Calculated properties

At the LAK on r²SCAN geometries level, an O atom (bonded to 1 In, 1 Ga and 2 Zn; 3.44 Å from the defect) at an O vacancy holding two H (charge 0; as two H on metals; the missing O was bonded to 4 Zn; nearest metals Zn at 1.9 Å, Zn at 1.9 Å, Zn at 1.9 Å, Zn at 2.2 Å and Ga at 3.5 Å) in amorphous indium gallium zinc oxide with an atomic ratio of In:Ga:Zn = 5:1:6 (remark: such values missed their lab check; a learned potential made the glass) shows a quadrupole coupling C_Q of ¹⁷O of -1.27 MHz.
At the HSE06 on r²SCAN geometries level, an O atom (bonded to 4 In; 3.23 Å from the defect) at an O vacancy holding two H (charge 0; as two H on metals; the missing O was bonded to 3 In and 1 Ga; nearest metals Ga at 1.8 Å, In at 2.3 Å, In at 2.4 Å, In at 2.5 Å and In at 3.6 Å) in amorphous In-Ga-Zn oxide (In:Ga:Zn = 10:1:1) (remark: such values missed their lab check; a learned potential made the glass; includes a lasting rearrangement of the glass) shows a quadrupole coupling C_Q of ¹⁷O of -0.94 MHz.
At the DFT-HSE06 level, Sc on the Ga site neighboring Mn on the Ga site (ScGa–MnGa) in gallium nitride GaN (charge +2, spin 1, about Cs symmetry, nucleus: Mn with 4 N at 1.78 to 1.81 Å, part of the defect and with the most spin) (remark: not checked against measurements) shows a quadrupole coupling eQVzz/h of ⁵⁵Mn of 7.32 MHz and a field-gradient asymmetry η of 0.23.
At the DFT-r2SCAN level, a Ga atom (bonded to 4 O at 1.82 to 1.86 Å) (the lower in coupling of 2 such) in amorphous Ga2O3 (defect-free, quenched sample 6) (remark: such values missed their lab check; a learned potential made the glass) shows a quadrupole coupling C_Q of ⁷¹Ga of -11.7 MHz and a field-gradient asymmetry η of 0.39.
According to RPBE//rev-vdW-DF2, the dissociation of WCl6* into WCl5* and Cl* on the Si-terminated (112) surface of tetragonal WSi2 precovered with 14.5 Si/nm² (simulation cell of 1.24 nm² in the surface plane) (remark: the layer rearranges into a lower form than its reference; an adsorbed state may be short-lived; the search may have missed a lower arrangement of the layer; the top lies below the separated reactants or products) has an activation barrier from the adsorbed reactant of -0.01 eV.
At the HSE06-D3(BJ)//r²SCAN+rVV10 level, the etch step HCl(g) → Cl (on 1 Zr) + H (on 1 O), with the surface's Zr-F, Zr-F and Zr-F formed, and F-Zr, Zr-F and Zr-F parted (HCl splitting its H-Cl bond, starting over Zr and O) on fluorinated monoclinic ZrO2(-111) (F: 18.0 nm⁻²) (periodic slab with a lateral area of 1.33 nm²) (remark: the surface is metastable, as it has a lower form) shows a calculated gap of the thin slab with its surface states (before the step) of 5.85 eV, a highest occupied level of the slab (before the step, relative to vacuum) of -10.50 eV, a lowest unoccupied level of the slab (before the step, relative to vacuum) of -4.65 eV and a calculated gap of the thin slab with its surface states (with the products adsorbed) of 4.73 eV.
According to PBEsol on r²SCAN geometries, Nb on Si's site (2.5 Å into the amorphous SiO2 from the electrode's outer plane; nearest its centre are Nb at 0.0 Å, O at 1.8 Å and O at 1.9 Å) in a stack of amorphous SiO2 between Ru(0001) electrodes with 1.1 more O per nm² (remark: atoms' shifts narrowly missed their lab check; one small model of the interface) has an initial-state O 1s binding-energy shift caused by the defect (one atom 1.8 Å from the defect's centre) of 0.91 eV, an initial-state O 1s binding-energy shift caused by the defect (one atom 1.9 Å from the defect's centre, the lower in value of 2 sorts there) of 0.18 eV, an initial-state O 1s binding-energy shift caused by the defect (one atom 1.9 Å from the defect's centre, the higher in value of 2 sorts there) of 0.29 eV, an initial-state O 1s binding-energy shift caused by the defect (one atom 2.0 Å from the defect's centre) of 0.74 eV, an initial-state Ru 3d binding-energy shift caused by the defect (one atom 2.8 Å from the defect's centre) of -0.13 eV and an initial-state Ru 3d binding-energy shift caused by the defect (one atom 2.9 Å from the defect's centre) of -0.13 eV.
According to PBEsol on r²SCAN geometries, Sn on the Ti site (SnTi) in titanium aluminum carbide Ti2AlC (P63/mmc) (remark: not checked against measurements) has a solution energy (against bulk Sn and bulk Ti) of 3.40 eV.
At the HSE06 (partly with r²SCAN force constants) + T-matrix and Boltzmann transport level, W on the C site (WC) in 4H-SiC (4H, W on the C(h) site, off-center (interstitial–vacancy-like), q = +3, 1 unpaired electron, 1×10²⁰ cm⁻³, no free-carrier scattering, direction-averaged) (remark: the same calculation in r2SCAN missed its lab check on dopants that give free carriers; the defect's scattering is probably a little low; leaves out scattering by the defect's spin or reorientation; from a small supercell, whose images affect the defect strongly) shows a reduction of the lattice thermal conductivity at 300 K of 81 % and an added thermal resistivity at 300 K of 9.2 m K/kW.
According to r²SCAN on PBEsol geometries, randomly placed Zn atoms on Rh sites in Rh (Fm-3m) (2.9 per 100 lattice sites) has a density of states at the Fermi level of 1.2 states/(eV atom).
At the PBEsol on HSE06 geometries level, Si on the Hf site neighboring F on the O site (SiHf–FO) in hafnium zirconium oxide HfZrO4 (Pc) (polar orthorhombic phase, Hf and Zr in alternate (001) planes, charge 0, spin 1/2, on the O site with 2 Hf and 1 Zr at a mean 2.11 Å, about C1 symmetry, nucleus: O with 1 Si at 1.72 Å, 2 Zr at 2.28 to 2.30 Å and 1 Hf at 2.34 Å, 1.72 Å from the atom with the most spin) (remark: this charge is never the stable one) shows an isotropic ¹⁷O hyperfine coupling a of -60.4 MHz, an axial ¹⁷O hyperfine coupling b (A∥ = a + 2b) of -7.19 MHz, a quadrupole coupling eQVzz/h of ¹⁷O of -2.76 MHz and a net spin on the atom (in its Voronoi cell) of 0.052 electrons.
According to DFT-PBEsol, the band of the bend of OH bonded to Ga (2 modes per cell) at the reacting site before the step Ga-O-H* + HfCl4 → Ga-O-HfCl3* + HCl (earlier: GaMe3 binds at O-H and loses Me as CH4, then H2O replaces the grafted group's Me with OH, releasing CH4 (twice)) on OH-terminated α-cristobalite SiO2(101) with 4.9 single Si-OH groups per nm² (lateral cell size 1.6 nm²) (remark: not checked against measurements; another conformer than in r2SCAN+rVV10; rough, from few k-points) has an infrared intensity (per cell, summed over both in-plane directions) of 300 km/mol.
At the r²SCAN+rVV10 level, antipolar o-ZrO2 (Pbca) doped with 6.25 cat.% V and with N on 3.12% of the anion sites (fully relaxed Zr30V2O62N2 supercell, one special quasi-random structure) shows an effective coordination number of V of 2.9, a mean bond length of V of 1.801 Å, an effective coordination number of Zr of 6.8, a mean bond length of Zr of 2.147 Å, an effective coordination number of O of 3.4 and a mean bond length of O of 2.140 Å.
At the DFT-r2SCAN level, a Zn atom (bonded to 4 O; 2.45 Å from the defect) at interstitial H (charge +1; as a hydroxyl; nearest metals Zn at 2.3 Å, Zn at 2.4 Å, Zn at 2.5 Å, In at 2.6 Å and Zn at 2.7 Å) in a-InZnO (In:Zn = 1:2) (remark: not checked against measurements; a learned potential made the glass; includes a lasting rearrangement of the glass; without the cell's charged background, about 0.2 eV higher per unit of positive charge; with the core hole its sign may differ) shows an initial-state Zn 1s binding-energy shift (relative to its element's mean in the defect-free film) of -0.02 eV and an initial-state Zn 1s binding-energy shift (relative to the same atom without the defect) of 0.09 eV.
At the harmonic transition-state theory on r²SCAN+rVV10//rev-vdW-DF2 level, the reaction Cu(cyclo[CCHCHCHCH])(P(CH3)3)* → Cu(P(CH3)3)* + cyclo[CCHCHCHCH]* on Cu(111) (remark: the same calculation in rev-vdW-DF2 missed its lab check on barriers; an adsorbate's ring lies on the surface, and has nearly left its metal) shows a log10 of the forward rate constant in s⁻¹ (200 °C) of 3.9, a log10 of the forward rate constant in s⁻¹ (300 °C) of 5.6 and a log10 of the forward rate constant in s⁻¹ (400 °C) of 6.8.
According to DFT-r2SCAN, Janus monolayer TaOBrI of NbOI2 type with Br on top and I on the bottom (geometry optimization started from a polar phase) (remark: the same calculation in r2SCAN+rVV10 missed its lab check; it has no polar well) has a polar displacement of the metals along the metal-oxygen chain axis of 0.000 Å.
According to r²SCAN+rVV10, the reaction La-O + H2S → La-SH + H-O of one molecule with one La-O bond in La2Si2O7 with an amorphous structure (at one 2.41 Å bond picked for a low transition state, with the attacked La bonded to 7 O, and the leaving O to 1 Si and 2 La at angles of 97° and 121° to the bond, with the molecule beside it, before it reacts) (remark: a learned potential made the glass; other bonds change too) has a distance from the attacked La to the leaving O of 2.43 Å, a distance from the attacked La to the molecule's S of 3.71 Å, a distance from the molecule's S to the transferred H of 1.35 Å and a distance from the leaving O to the transferred H of 2.34 Å.
At the r²SCAN+rVV10 level, the reaction CoCp2 → Co(C5H5)* + C5H5* (dissociative adsorption) on bare TiN(100) facet (1.16 nm² slab cell) (remark: not checked against measurements) shows a reaction energy (from the separated reactants to the product) of -1.97 eV and a reaction energy (from the separated reactants to the product, at the best site found) of -2.70 eV.
According to B3LYP-D4/C-PCM, the aqueous-phase hydrolysis of the In-As linkage by H3O⁺ in the In(OH)2(H2O)-AsH2 cluster representing InAs (extra explicit H2O: 6, etchant: 1 mol/L, reaction type: hydrolysis) (remark: this method missed its lab check; the metal has fewer neighbors than in many solids, so may react far more easily than its film; the metal may hold too few waters; ωB97M-V's barriers on metals are below measured ones) has a Gibbs energy rise at 25 °C (between the two points that set ωB97M-V's barrier) of 91.8 kJ/mol.
At the r²SCAN+rVV10 level, the reaction Ge2H6(g) → Ge2H5* + H* (dissociative adsorption; Ge2H5 goes to the Sn atom and H to the Ge atom) at neighbouring atoms of two dimers in one row (bare Ge and bare Sn) on clean Ge(001)-(2×1) (2.56 nm² slab cell) (remark: this method missed its lab check on barriers) shows an activation barrier (from the adsorbed state) of 0.63 eV, a transition-state energy (relative to the separated reactants) of 0.04 eV, a reverse barrier of 1.48 eV and an overall barrier (largest rise from any state to a later one) of 0.63 eV.
According to PBEsol on r²SCAN geometries, Au on the Al site (AuAl) in tantalum aluminum carbide Ta2AlC (P63/mmc) (remark: not checked against measurements) has a solution energy (against bulk Au and bulk Al) of 0.32 eV.
At the ωB97X-D3(BJ) level, an intermediate of the gas-phase ligand exchange Ti(CH3CH(CH3)O)4 + BH3 → TiH(CH3CH(CH3)O)3 + BH2OCH(CH3)2 (singlet, with both the old and the new bonds) shows a Ti-O distance (bond that the reaction breaks) of 1.94 Å, a Ti-O Mayer bond order (bond that the reaction breaks) of 0.51, a B-H distance (bond that the reaction breaks) of 1.25 Å, a B-H Mayer bond order (bond that the reaction breaks) of 0.74, a Ti-H distance (bond that the reaction forms) of 2.10 Å and a Ti-H Mayer bond order (bond that the reaction forms) of 0.21.
At the HSE06+D3(BJ) level, a Mo vacancy near the interface of amorphous HfO2 on monolayer MoS2 (3.1 Å into the monolayer MoS2 from interface 2, at a site bonded to 6 S) (remark: one site in one model; the carrier is trapped on other atoms nearby; not converged with the cell's size; this method missed its lab check) shows a transition level above valence band of monolayer MoS2 (+1/-1) of 1.08 eV, a transition level below conduction band of monolayer MoS2 (+1/-1) of 1.04 eV, a transition level above valence band of amorphous HfO2 (+1/-1) of 2.00 eV, a transition level below conduction band of amorphous HfO2 (+1/-1) of 3.55 eV, a transition level above valence band of monolayer MoS2 (-1/-2) of 1.45 eV and a transition level below conduction band of monolayer MoS2 (-1/-2) of 0.67 eV.
According to rev-vdW-DF2, the elementary step TaI5* → TaI4* + I* on the I-precovered (6.5 per nm²) Si-terminated TaSi2(10-12) surface (simulation cell of 1.53 nm² in the surface plane) (remark: this method missed its lab check on clean surfaces' barriers; the surface itself rearranges; the search may have missed a lower arrangement of the layer; the barrier may be too low, as DFT didn't follow the whole path) has an energy of the transition state relative to the gas-phase reactant of 0.51 eV.
At the r²SCAN+rVV10 level, a single Fe atom adsorbed on clean InAs(110) (remark: functionals disagree on its spin) shows a distance to the nearest As atom (at the easiest hop's saddle) of 2.51 Å, a height above the clean surface's outermost atom (at the easiest hop's saddle) of -0.17 Å, a Bader charge (at the easiest hop's saddle) of 0.49 e and a magnitude of its Hirshfeld spin moment (at the easiest hop's saddle) of 3.35 μB.
At the DFT-r2SCAN level, Cl on O's site in amorphous In-Ga-Zn oxide (In:Ga:Zn = 2:1:1) (at an O site originally bonded to Ga at 1.83 Å, Ga at 1.84 Å, Zn at 2.03 Å) (remark: a learned potential made the glass; not checked against measurements; one site in one model) shows a Fermi level, counted upwards from the conduction band minimum, at which the ion takes two electrons and parts into a neutral O vacancy and a distant ion (charge +1) of 0.20 eV.
According to RPBE//rev-vdW-DF2, the reaction Mo(CH2CHCH2)Cp(CO)2* → Mo(CH2CCH2)Cp(CO)2* + H* on Mo(321) precovered with 10.8 NH per nm² (simulation cell of 1.67 nm² in the surface plane) (remark: the clean surface was searched harder than the layer; it binds differently on the clean surface) has an energy of the transition state less that on the clean surface, both relative to the gas of 4.10 eV.
According to transition-state theory with Eckart tunneling on ωB97M-V//ωB97X-D3(BJ), the gas-phase abstraction Sc(Me-amd)3 + OH → Sc(CH3NC(CH2)NCH3)(Me-amd)2 + H2O (Me-amd: N,N'-dimethylacetamidinate) (remark: not checked against measurements; overstated, as the saddle lies below the reactants) has a log10 of the reaction probability per collision (100 °C, high-pressure limit) of -3.3, a log10 of the reaction probability per collision (200 °C, high-pressure limit) of -3.7, a log10 of the reaction probability per collision (300 °C, high-pressure limit) of -3.9 and a log10 of the reaction probability per collision (400 °C, high-pressure limit) of -4.0.
At the HSE06 ΔSCF on r²SCAN+rVV10 geometries level, an O atom (bonded to H and C, and to Al of the surface; donating an H bond to O) of intact adsorbed EtOH on bare α-Al2O3(1-102) (coverage 0.82 per nm²) (remark: not checked against measurements) shows a core-level O 1s binding-energy shift (relative to O bonded to H and C in gaseous EtOH) of -0.16 eV.
According to DFT-HSE06, Si on Ga's site with added H near the interface of pseudomorphic Al0.25Ga0.75N on GaN(0001) (depth 3.6 Å in the GaN, Ga-polar (0001) face against Al0.25Ga0.75N, interface 1) (remark: one site in one model; not checked against measurements) has a binding energy (positive if bound) relative to interstitial H 5.3 Å into the GaN (Fermi level at the CBM of GaN) of 0.67 eV.
At the RPBE//r²SCAN+rVV10 level, the etch step (*Si)3SiF + NF3(g) → (*Si)2SiF2 + *Si(NF2) (NF3 breaking the Si-Si back bond) on Si(111) terminated with one F per outermost Si atom (lateral cell area of 1.15 nm²) (remark: r2SCAN+rVV10 missed its lab check on barriers; a lower path may exist; a structure isn't fully relaxed; its electronic state is in doubt; the path was followed in a higher electronic state; the saddle covers only part of the step) shows a reverse barrier (from an intermediate) of 1.46 eV.
At the HISS level, N on Si's site with added H near the interface of Si2N2O on Si(001) (3.9 Å into the Si from interface 1) (remark: one site in one model; an unsure charge correction; not checked against measurements) shows a binding energy (positive if bound) relative to a free H atom (charge +1 before and after) of 5.60 eV, a binding energy (positive if bound) relative to a free H atom (Fermi level at the VBM of Si) of 5.52 eV and a binding energy (positive if bound) relative to a free H atom (Fermi level at mid-gap of Si) of 4.58 eV.